| Crystal | Space group | Case | Functional | Formation energy with Fermi level in mid gap [eV] |
|---|---|---|---|---|
| orthorhombic CdZn4Te4S | Imm2, No. 44 | N-for-S substitution, optimal growth conditions for forming the defect | r2SCAN+rVV10 with HSE06 band edges | 1.38 |